DFT results

DFT-r2SCAN predicts that the (11-23) face of rhombohedral Ag15Na2Sr2 (R-3m) has a surface energy of 0.79 J/m².
r2SCAN+rVV10 gives tetragonal Bi2Cd2K (P4/nmm) a magnetic moment of 0.00 μB per atom.
DFT-r2SCAN gives the (11-21) face of trigonal Bi2LaMg2 (P-3m1) a surface energy of 0.46 J/m².
DFT-r2SCAN gives tetragonal NbPt6Zr (P4/mmm) (remark: the magnetic order is undecided) a magnetic moment of 0.05 μB per atom.